Computed values

r2SCAN+rVV10 predicts that O-deficient antipolar orthorhombic (Pbca) HfO2 with 4.69% of the O sites vacant, uncompensated (no applied stress or strain, modeled with a Hf32O61 cell) has a volume per cation of 32.66 Å³.

r2SCAN+rVV10 predicts that AlN (wurtzite), Zn content 16.7% and Ti content 16.7% of cation sites ((0001) film, -2% biaxial strain, one Al32Zn8Ti8N48 SQS) has a volume per cation of 21.26 Å³, a c/a axial ratio of 1.647, an average internal parameter u of 0.3763 and an average in-plane stress (positive = tensile, negative = compressive) of -8.3 GPa.

r2SCAN+rVV10 gives ZrO2 (polar orthorhombic, No. 29) doped with Y and Ta on 6.25% and 6.25% of the cation sites respectively (coherent with the (001) plane of the polar phase at -2% biaxial strain, in its own most stable orientation, one SQS supercell (Zr28Y2Ta2O64)) a volume per cation of 33.96 Å³ and an average in-plane stress (positive = tensile, negative = compressive) of -0.8 GPa.

r2SCAN+rVV10 gives polar orthorhombic (Pca21) ZrO2 with Al on 6.25% of the cation sites and compensating vacancies on 1.56% of the O sites ((001) film, +2% biaxial strain, one Zr30Al2O63 SQS) (remark: the polar phase is strongly distorted) a volume per cation of 34.56 Å³, a mean polar shift of the anions from ideal fluorite positions of 0.203 Å and an average in-plane stress (positive = tensile, negative = compressive) of 7.2 GPa.

r2SCAN+rVV10 gives polar orthorhombic (Pca21) ZrO2 with Gd on 6.25% of the cation sites and compensating vacancies on 1.56% of the O sites (fully relaxed, single Zr30Gd2O63 SQS) a volume per cation of 34.39 Å³ and a mean polar shift of the anions from ideal fluorite positions of 0.260 Å.

r2SCAN+rVV10 gives polar orthorhombic (Pca21) HfO2 with uncompensated vacancies on 1.56% of the O sites ((001) film at +2% biaxial strain, Hf32O63 cell, lowest unconstrained path found for polarization reversal in 32 formula units) (remark: the saddle is unconfirmed) a VTS per cation of 34.21 Å³ and a computed band gap (at the transition state) of 1.89 eV.

r2SCAN+rVV10 gives wurtzite Al0.67Sc0.33N with 6.25% Mg on the cation sublattice compensated by V_N on 2.08% of N sites (fully relaxed, single Al29Sc16Mg3N47 SQS) a volume per cation of 23.34 Å³, a c/a axial ratio of 1.514 and an average internal parameter u of 0.4007.

r2SCAN+rVV10 gives polar orthorhombic (Pca21) Hf0.5Zr0.5O2 with Lu on 18.8% of the cation sites and compensating vacancies on 4.69% of the O sites (fully relaxed, single Hf13Zr13Lu6O61 SQS) (remark: the polar phase is strongly distorted) a volume per cation of 34.04 Å³ and a mean polar shift of the anions from ideal fluorite positions of 0.191 Å.